Simulation summary

Formula & System & Method & Remark & Result \\
\hline
SiO2(101) (α-cristobalite, single SiOH: 4.9 nm⁻²) & C atom (in C6H18N3Zr; bonded to 3 H and N; one of 6 alike) of the adsorbed product of the step O-H* + Zr(NMe2)4 → O-Zr(NMe2)3* + HNMe2, coverage 0.61 per nm² & PBEsol ΔSCF on r2SCAN+rVV10 geometries & not checked against measurements; the product may have lower forms & ΔBE C 1s vs. isolated Zr(NMe2)4 molecule (C bonded to 3 H and N, 8-atom average) -0.25 eV \\
hydroxylated (0001) surface of α-Al2O3 with a bridging OH density of 15.3 nm⁻² & C atom (bonded to 3 H and C; one of 2 alike) of intact adsorbed Mg(EtCp)2, coverage 0.73 per nm² & r2SCAN ΔSCF on r2SCAN+rVV10 geometries & not checked against measurements; partly dissociated, with a bond stretched by over 18% & core-level C 1s binding-energy shift (relative to C bonded to 3 H and C in gaseous Mg(EtCp)2, a mean over 2 such atoms) -2.15 eV; initial-state part of the C 1s shift (relative to C bonded to 3 H and C in gaseous Mg(EtCp)2, a mean over 2 such atoms) -1.33 eV; final-state (screening) part of the C 1s shift (relative to C bonded to 3 H and C in gaseous Mg(EtCp)2, a mean over 2 such atoms) -0.82 eV \\
bare Cu(111) slab & C atom (in C2H6N; bonded to 3 H and N; one of 2 alike) of the adsorbed product of the step Ta(NMe2)5 → Ta(NMe2)4* + NMe2*, coverage 1.14 per nm² & RPBE ΔSCF on r2SCAN+rVV10 geometries & not checked against measurements; the product may have lower forms; the hole is probably overscreened in this small cell & C 1s XPS chemical shift vs. C bonded to 3 H and N in gas-phase Ta[N(CH3)2]5 (adsorbate-free surface work function added) -0.67 eV \\
SiO2 on the basal planes of 4H-SiC & C atom (bonded to 3 Si at 1.86 to 1.95 Å and 1 P at 1.89 Å; bonded to the added P; 1.4 Å into the 4H-SiC from the interface at the Si face (0001) of 4H-SiC) at a Si dangling bond (backed by three C) with P in place of the Si (charge 0; 0.6 Å into the 4H-SiC from the interface at the Si face (0001) of 4H-SiC) in a stack & PBEsol ΔSCF on HSE06 geometries & atoms' shifts narrowly missed their lab check; one small model of the interface & ΔBE(C 1s) vs. the interior average of defect-free 4H-SiC 0.48 eV; C 1s ΔBE (initial-state part, ref. mean BE inside 4H-SiC without the defect) 0.53 eV; final-state contribution to the C 1s core-level shift relative to the mean line inside defect-free 4H-SiC -0.05 eV \\
amorphous HfO2 with 6.7 OH per nm² & C atom (in C5HF6O2; bonded to 3 F and C; one of 2 alike) of reacted hexafluoroacetylacetone (enol) (split into C5HF6O2 (on Hf) and H (on O)), coverage 0.84 per nm² & r2SCAN ΔSCF on r2SCAN+rVV10 geometries & not checked against measurements; one small patch, and a learned potential made the glass; other products may be lower & C 1s BE shift relative to the free Hhfac molecule (C bonded to 3 F and C), 2-atom average -2.05 eV; initial-state part of the C 1s shift (relative to C bonded to 3 F and C in gaseous Hhfac, a mean over 2 such atoms) -0.94 eV; final-state (screening) part of the C 1s shift (relative to C bonded to 3 F and C in gaseous Hhfac, a mean over 2 such atoms) -1.11 eV \\